According to transition-state theory on rev-vdW-DF2//r²SCAN+rVV10, the reaction MoOCl4 → MoOCl4* (with its Mo=O added across a bond of the surface's Si, which opens) on a-SiO2 with a Si-CH3 coverage of 4.1 nm⁻² (1.45 nm² supercell, gas pressure 10 Pa) (remark: this method missed its lab check on sticking probabilities; an unconfirmed saddle; may include the release of crowding strain; one patch of a glass that a learned potential made; the slab may have a lower form; with estimated vibrations) has an activation energy for reaction out of the adsorbed state from the Arrhenius equation at 250 °C of 1.44 eV, a log10 k_fwd (k_fwd in s⁻¹, adsorbed reactant) at 250 °C of -1.2, a log10 of the back-reaction rate constant in s⁻¹ at 250 °C of 8.4 and a log₁₀ of the forward reaction rate per surface site (s⁻¹) at 250 °C, back reaction ignored of -10.0. At the r²SCAN ΔSCF on HSE06 geometries level, a C atom (bonded to 4 Si at 1.83 to 2.06 Å; 1.8 Å from the defect's centre; 1.1 Å into the 4H-SiC from the interface at the Si face (0001) of 4H-SiC) at a Si dangling bond (backed by three C) (charge +1; 1.0 Å into the 4H-SiC from the interface at the Si face (0001) of 4H-SiC) in a stack of SiO2 on the polar faces of 4H-SiC (model 3) (remark: atoms' shifts narrowly missed their lab check; one small model of the interface) shows a C 1s XPS chemical shift from the mean binding energy in the defect-free 4H-SiC interior of 1.38 eV. According to r²SCAN ΔSCF, the Ga(Si)–Cu(i) center in diamond cubic Si [No. 227] (charge 0, atom: Ga with 4 Si at 2.33 to 2.45 Å and 1 Cu at 2.39 Å, part of the defect) (remark: such values missed their lab check, which had only other elements; one k-point can split like atoms by about 0.3 eV) has a Ga 2p BE shift referenced to the gallium-on-silicon defect with charge -1 of 0.64 eV, an initial-state contribution to the Ga 2p core-level shift relative to substitutional Ga on the Si site in charge state -1 of 0.67 eV and a final-state contribution to the Ga 2p core-level shift relative to Ga on the Si site in charge state -1 of -0.03 eV. At the DD-r²SCAN level, interstitial Au in β-Si3N4 [P63/m] (net spin 1 μB at charge -2 and 0 μB at charge -3) (remark: one charge is never the lowest (negative U); such values missed their lab check) shows a 0 K emission peak width (FWHM) for capture of a VBM hole by the -3 charge state of 0.65 eV. At the HSE level, La3Os [No. 62] (r2SCAN-relaxed structure, c < a < b) shows a specific Sharvin conductance, (001) plane of 0.180 ×10¹⁵ S/m², a specific Sharvin conductance, (100) plane of 0.222 ×10¹⁵ S/m², a specific Sharvin conductance, (010) plane of 0.240 ×10¹⁵ S/m², a specific Sharvin conductance, (110) plane of 0.228 ×10¹⁵ S/m², a specific Sharvin conductance, (101) plane of 0.208 ×10¹⁵ S/m² and a specific Sharvin conductance, (011) plane of 0.214 ×10¹⁵ S/m². At the r²SCAN level, tetragonal (P42/nmc) HfO2 with uncompensated vacancies on 3.12% of the O sites (clamped to the polar phase's (111) plane at -2% biaxial strain, in its own lowest orientation, Hf32O62 cell) (remark: not checked against measurements; the tetragonal cell is distorted, and is tetragonal only on average) shows a shortest edge length of the pseudo-cubic unit cell of 5.100 Å, an intermediate pseudocubic lattice parameter of 5.102 Å and a longest pseudocubic lattice constant of 5.268 Å. According to HSE06-D3(BJ)//r²SCAN+rVV10, the ligand transfer F* + AlCl(CH3)2 → Cl* + AlF(CH3)2, which hands Cl to a top Zn atom (originally bonded to 5 F) on (110)-oriented ZnF2 surface (1.65 nm² supercell) (remark: r2SCAN+rVV10 missed its lab check on barriers; a higher saddle may lie on the way; a lower path may exist) has an energy barrier from the adsorbed state of 0.41 eV, an ETS relative to the separated reactants of -1.55 eV and an Ea,rev (from the adsorbed products) of 0.04 eV. According to ωB97M-V//ωB97X-D3(BJ), the gas-phase dissociative ionization e⁻ + GaMe(OAc) → GaMe⁺ + OAc + 2 e⁻ (remark: not checked against measurements) has a thermochemical threshold at 0 K of 10.91 eV. According to HSE06 ΔSCF on r²SCAN+rVV10 geometries, a Ta atom (bonded to 5 I) of gaseous tantalum pentaiodide (TaI5) (molecule in isolation) (remark: its lab check passed, but lacked some of these elements; its calibration, in a metal, may not carry over; less sure for a transition metal in a compound) has a Ta 4f7/2 XPS binding energy on the vacuum scale with single-line experimental calibration of 32.25 eV. According to HSE06 at r²SCAN's lattice, the C(N)–O(N) center in sinoite (Si2N2O) (charge +1, C1 symmetry, atom: the defect's C, with 3 Si as neighbours) has a highest single-atom vibrational wavenumber with all other atoms frozen of 951 cm-1. According to harmonic transition-state theory on rev-vdW-DF2, loss of one Cl atom from adsorbed SiClF2 to the surface, forming SiF2* and Cl*, on Si-terminated WSi2(112) in the tetragonal phase (remark: this method missed its lab check on barriers; the saddle has no imaginary mode on a rigid slab; the surface itself rearranges) has a log10 k_fwd (s⁻¹) at 200 °C of 10.2, a log10 k_fwd (s⁻¹) at 300 °C of 10.6, a log10 k_fwd (s⁻¹) at 400 °C of 10.8 and a log10 of the backward rate constant in site⁻¹ s⁻¹ at 300 °C and unit coverages of 8.6. According to ωB97M-V//ωB97X-D3(BJ), the gas-phase dissociative ionization e⁻ + AuMe(PH3) → Au(PH3)⁺ + CH3 + 2 e⁻ (remark: not checked against measurements) has a thermochemical threshold at 0 K of 9.66 eV. At the r²SCAN ΔSCF on r²SCAN+rVV10 geometries level, a surface Ru atom (bonded to 6 Al and 4 Ru, and to O of the adsorbate; 0.1 Å above the adsorbate-free surface's top heavy atom; one of 2 alike) beside reacted W(CO)6 (split into C4O4W (on Al and Ru) and 2 × CO (on Ru)) on bare, unpassivated (110) RuAl (surface concentration Γ = 1.00 nm⁻²) (remark: its lab check passed, but had no case like this; other products may be lower) shows a Ru 3d5/2 CLS relative to the substrate component of 0.01 eV, a Ru 3d5/2 CLS in the initial-state approximation, relative to the substrate peak of 0.09 eV and a final-state contribution to the Ru 3d5/2 core-level shift relative to the substrate peak of -0.08 eV. At the transition-state theory on ωB97M-V//r²SCAN+rVV10 level, the reaction HfCp2Cl2 → Hf(C5H5)2Cl* + Cl* (HfCp2Cl2 = dichlorobis(cyclopentadienyl)hafnium) on hydroxylated monoclinic ZrO2(-111) with 4.5 bridging OH nm⁻² (1.33 nm² supercell, gas pressure 10 Pa) (remark: r2SCAN+rVV10 missed its lab check on sticking probabilities) shows a log10 of the back-reaction rate constant in s⁻¹ at 250 °C of 8.9. According to r²SCAN, B(Si) in 4H-SiC (4H polytype, charge -1, C3v symmetry, atom: the defect's B, with 4 C as neighbours) has a largest principal self-force constant with all other atoms frozen of 15.5 eV/Å², an on-site force constant along the intermediate principal axis (all other atoms fixed) of 15.4 eV/Å² and an on-site force constant along the softest direction (all other atoms fixed) of 14.7 eV/Å². At the r²SCAN molecular dynamics level, the recoil ejection of As from the surface of uncovered GaAs(110) substrate (one trajectory with 7.916 eV imparted along the outward normal to the topmost atom, As, held to the surface by 3 As-Ga bonds, 1.35 nm² surface cell at 0 K) shows an upward displacement of the As atom at 152.2 fs of 3.54 Å and an upward displacement of the As atom at 206.05 fs of 4.01 Å. At the LAK level, ScRuSi [No. 62] (r²SCAN geometry, b < a < c setting) shows a mean Fermi velocity vF of 3.00 ×10⁵ m/s. According to LAK on r²SCAN geometries, an O atom (neighbours Ga at 1.92 Å (which has 4 O), In at 2.15 Å (6 O), In at 2.36 Å (6 O), In at 2.39 Å (6 O); 2.35 Å from the defect) at interstitial H (charge -1; as H on metal; nearest metals Ga at 1.5 Å, Ga at 2.5 Å, In at 2.6 Å, In at 3.0 Å and In at 3.1 Å) in amorphous multicomponent oxide with In, Ga and Zn cations in a mole ratio of 2:2:1 (remark: such values missed their lab check; a learned potential made the glass; usually not the lowest form at this charge; includes a lasting rearrangement of the glass) has a nuclear quadrupole coupling constant C_Q of ¹⁷O of 3.00 MHz and an electric-field-gradient (EFG) asymmetry η of 0.76. According to rev-vdW-DF2, CHF3 adsorbed on bare W(110) (coverage 0.88 per nm², intact) (remark: the same calculation in r2SCAN+rVV10 missed its lab check) has an adsorption energy, defined as E(adsorbate/surface) − E(surface) − E(free adsorbate) of -0.17 eV. At the r²SCAN on r²SCAN+rVV10 geometries level, a free-standing (111) film of 8 cation layers cut from polar orthorhombic (Pca21) HfO2 (polar axis c, with 1 × (F⁻ added on the positive face and O replaced by F on the negative face) per 45 Å² cell) (remark: not checked against measurements) shows a surface energy σ (mean of both faces, relative to the crystal and free HF and H2O at 0 K) of 0.9 J/m^2, an energy with respect to the bulk monoclinic (P21/c) phase and isolated HF and H2O molecules at 0 K of 215.8 meV per cation, a parent bulk phase energy with the monoclinic (P21/c) bulk set to zero of 61.7 meV per cation, an E(modified film + released H2O) − E(bare film + consumed HF), per pair of charges added to the faces of -4.095 eV and a vacuum-level shift on going from the negatively to the positively polarised face of 0.86 eV. According to r²SCAN-D4//ωB97X-D3(BJ), the gas-phase dissociation PtMe3(OH) → PtMe3 + OH (remark: not checked against measurements) has a bond dissociation energy D_0 of 3.07 eV. According to ωB97X-D3(BJ), gaseous MoOCl(NEt2)⁺ (doublet, cation of: chloro(diethylamido)oxomolybdenum) has a charge on the Mo atom from Hirshfeld population analysis (HPA) of 0.92 e, a charge on the O atom from Hirshfeld population analysis (HPA) of -0.22 e, a charge on the Cl atom from Hirshfeld population analysis (HPA) of -0.08 e, a total Hirshfeld charge of the N(C2H5)2 fragment of 0.38 e, a Hirshfeld spin on Mo of 1.04 and a Hirshfeld spin on O of -0.01. According to r²SCAN on r²SCAN+rVV10 geometries, a Si atom (bonded to 3 Cl and Si, and to O and Ru of the surface) of intact adsorbed Si2Cl6 on Ru(0001) slab with an ordered (2×2) overlayer of O adatoms in threefold hcp positions (¼ monolayer) (surface concentration Γ = 0.99 nm⁻²) (remark: at best metastable, as a reacted form is lower) has a Bader effective charge of silicon in the ground state of 2.12 e, a Bader charge of Si with the core hole (hole charge included) of 1.31 e and an increase in the adsorbate's Bader electron population with the core hole (an overestimate of the charge transfer) of 1.06. At the r²SCAN on r²SCAN+rVV10 geometries level, one H2 molecule in amorphous GeS2 (at one cell's lowest site, centred 3.12 Å from the nearest atom of the undisturbed glass, closest contact H to S 2.98 Å) (remark: not checked against measurements; a learned potential made the glass) shows a dissolution energy (referenced to the free gas, negative if favorable) of 0.00 eV. According to ωB97M-V without VV10//ωB97X-D3(BJ), gaseous ZrCl2(OH)2 (name: dichlorodihydroxozirconium) has a molecular dipole moment of 3.86 D. At the r²SCAN on r²SCAN+rVV10 geometries level, the reaction Si-O + H2 → Si-H + H-O of one molecule with one Si-O bond in borophosphosilicate glass (BPSG) with 3 B and 2 P atoms per 14 Si atoms (Si28B6P4O75 cell) (representative scissile bond of 1.61 Å, attacked Si center 4-fold coordinated by O, departing O 2-fold by Si with a bond angle of 137°) (remark: not checked against measurements; the glass is a bond-switching model) shows an energy of the pre-reaction complex relative to the gas-phase molecule and the bare glass of 0.11 eV. At the LAK on r²SCAN geometries level, an O atom (bonded to 1 In, 1 Ga and 2 Zn; 2.98 Å from the defect) at interstitial H (charge -1; as a hydroxyl; nearest metals Zn at 2.5 Å, Zn at 2.6 Å, Ga at 2.7 Å, Zn at 2.8 Å and Ga at 3.2 Å) in amorphous InGaZnO4 (cooled at 3 K/ps) (remark: such values missed their lab check; a learned potential made the glass; metals trap two of the electrons, and in HSE06 such forms are almost never as stable as charge +1; includes a lasting rearrangement of the glass) shows a nuclear quadrupole coupling constant C_Q of ¹⁷O of -2.69 MHz. According to r²SCAN+rVV10, the reaction [C2H3O2]* + MoF6 → F* + [C2H3O2]MoF5* at a full inhibitor layer of acetic acid (bound by AcOH → C2H3O2* + ½ H2; 5.6 per nm²), less one molecule per cell, on pristine (100) surface of TiN (surface cell area 1.78 nm²) (remark: not checked against measurements; other bonds change too) has a reaction energy to the adsorbed products, relative to the separated reactants of -1.98 eV. At the HSE06 (relaxed in HSE06) + transition-state theory with r²SCAN prefactors level, an O vacancy with two H inside, in amorphous InZnO (cation ratio In:Zn = 5:1) (mean across sites) (remark: a learned potential made the glass; not checked against measurements; a larger cell would probably lower r2SCAN's barrier at some sites) shows a log10 k, k in s⁻¹, for the lowest-barrier conversion of two H on metals into one H on metal and one hydroxyl, charge state 0, 100 °C of -0.2, a log10 k, k in s⁻¹, for the lowest-barrier conversion of two H on metals into one H on metal and one hydroxyl, charge state 0, 250 °C of 3.7 and a log10 k, k in s⁻¹, for the lowest-barrier conversion of two H on metals into one H on metal and one hydroxyl, charge state 0, 400 °C of 5.9. According to CCSD(T)//ωB97X-D3(BJ), the gas-phase oxidative addition Ru(CO)3 + HCl → RuHCl(CO)3 (remark: the same calculation in ωB97M-V missed its lab check on transition metals' reaction enthalpies) has a ΔH of reaction at 298 K of -204.1 kJ/mol. At the r²SCAN+rVV10 level, the reaction OH(surface) + 1/2 Br2(g) → Br(surface) + 1/2 O2(g) + 1/2 H2(g) on hydroxylated wurtzite ZnO(0001) (5.6 bridging OH nm⁻²) after Br substitution of 5.5 OH nm⁻² (1.08 nm² supercell) (remark: not checked against measurements; the polar slab has an unscreened field) shows an average ΔE of reaction over the coverage range from zero to the present coverage of 0.83 eV. According to r²SCAN+rVV10, a perovskite SrTiO3/BaTiO3 (111) superlattice (period of 1 + 3 cation planes, relaxed to zero stress, R3m, pseudocubic frame with a ≤ b ≤ c) (remark: not checked against measurements; omits the quantum motion that keeps real SrTiO3 non-polar) has an average polar displacement of Ti along a of 0.092 Å, a polar displacement parallel to b averaged over titanium sites of 0.092 Å and a mean Ti polar displacement ⟨uc⟩ of 0.092 Å.